When Ca₂GePt in P2₁/m, No. 11 is calculated with r2SCAN meta-GGA (remark: metallic, and in good metals electrons carry most of the heat), the B/G ratio is 2.63, the longitudinal sound velocity vL is 3.70 km s⁻¹, the transverse wave speed cT is 1.86 km s⁻¹, the average acoustic velocity is 2.08 km s⁻¹, the ΘD is 213 K and the minimal lattice thermal conductivity (k_min) is 0.49 W/(m·K).

We ran r2SCAN+rVV10 on grumiplucite (Bi₂HgS₄) and found that its B/G ratio is 2.47, its longitudinal sound velocity vL is 2.83 km s⁻¹, its transverse wave speed cT is 1.45 km s⁻¹, its average acoustic velocity is 1.63 km s⁻¹, its ΘD is 165 K and its minimal lattice thermal conductivity (k_min) is 0.37 W/(m·K).

When YRhSbO in P4/nmm is calculated with r2SCAN meta-GGA (remark: metallic, and in good metals electrons carry most of the heat), the B/G ratio is 2.56, the longitudinal sound velocity vL is 4.38 km s⁻¹, the transverse wave speed cT is 2.22 km s⁻¹, the average acoustic velocity is 2.49 km s⁻¹, the ΘD is 281 K and the minimal lattice thermal conductivity (k_min) is 0.71 W/(m·K).

We ran r2SCAN meta-GGA on Hf₄N₆Zr in Cmcm, No. 63 (remark: metallic, and in good metals electrons carry most of the heat) and found that its B/G ratio is 1.90, its longitudinal sound velocity vL is 6.05 km s⁻¹, its transverse wave speed cT is 3.36 km s⁻¹, its average acoustic velocity is 3.75 km s⁻¹, its ΘD is 488 K and its minimal lattice thermal conductivity (k_min) is 1.4 W/(m·K).

When CNZr₄ in Imma, No. 74 is calculated with r2SCAN meta-GGA (remark: metallic, and in good metals electrons carry most of the heat), the B/G ratio is 2.59, the longitudinal sound velocity vL is 5.73 km s⁻¹, the transverse wave speed cT is 2.89 km s⁻¹, the average acoustic velocity is 3.24 km s⁻¹, the ΘD is 377 K and the minimal lattice thermal conductivity (k_min) is 0.98 W/(m·K).

When MoSe₂Te₆W₃ in P6̄m2, No. 187 is calculated with r2SCAN+rVV10, the B/G ratio is 1.29, the longitudinal sound velocity vL is 3.12 km s⁻¹, the transverse wave speed cT is 1.93 km s⁻¹, the average acoustic velocity is 2.13 km s⁻¹, the ΘD is 219 K and the minimal lattice thermal conductivity (k_min) is 0.46 W/(m·K).

We ran r2SCAN meta-GGA on BGd₃O₃S₃ in P1̄, No. 2 and found that its B/G ratio is 2.05, its longitudinal sound velocity vL is 5.14 km s⁻¹, its transverse wave speed cT is 2.79 km s⁻¹, its average acoustic velocity is 3.12 km s⁻¹, its ΘD is 361 K and its minimal lattice thermal conductivity (k_min) is 0.91 W/(m·K).

When NbCuAuZn in P4mm is calculated with r2SCAN meta-GGA (remark: metallic, and in good metals electrons carry most of the heat), the B/G ratio is 3.56, the longitudinal sound velocity vL is 4.33 km s⁻¹, the transverse wave speed cT is 1.96 km s⁻¹, the average acoustic velocity is 2.21 km s⁻¹, the ΘD is 266 K and the minimal lattice thermal conductivity (k_min) is 0.75 W/(m·K).

We ran r2SCAN meta-GGA on Ag₂F₈IrPd in P1̄, No. 2 and found that its B/G ratio is 4.22, its longitudinal sound velocity vL is 2.70 km s⁻¹, its transverse wave speed cT is 1.15 km s⁻¹, its average acoustic velocity is 1.30 km s⁻¹, its ΘD is 158 K and its minimal lattice thermal conductivity (k_min) is 0.46 W/(m·K).

When Mg₃ScZn₈ in P3m1, No. 156 is calculated with r2SCAN meta-GGA (remark: metallic, and in good metals electrons carry most of the heat), the B/G ratio is 1.67, the longitudinal sound velocity vL is 5.11 km s⁻¹, the transverse wave speed cT is 2.95 km s⁻¹, the average acoustic velocity is 3.27 km s⁻¹, the ΘD is 386 K and the minimal lattice thermal conductivity (k_min) is 0.96 W/(m·K).

When CsK₂O in P1̄, No. 2 is calculated with r2SCAN+rVV10 (remark: metallic, and in good metals electrons carry most of the heat), the B/G ratio is 2.68, the longitudinal sound velocity vL is 2.01 km s⁻¹, the transverse wave speed cT is 1.00 km s⁻¹, the average acoustic velocity is 1.13 km s⁻¹, the ΘD is 96 K and the minimal lattice thermal conductivity (k_min) is 0.18 W/(m·K).

We ran r2SCAN meta-GGA on Cu₆GeNbS₈ in P6₃mc, No. 186 (remark: metallic, and in good metals electrons carry most of the heat) and found that its B/G ratio is 2.66, its longitudinal sound velocity vL is 4.72 km s⁻¹, its transverse wave speed cT is 2.36 km s⁻¹, its average acoustic velocity is 2.65 km s⁻¹, its ΘD is 296 K and its minimal lattice thermal conductivity (k_min) is 0.74 W/(m·K).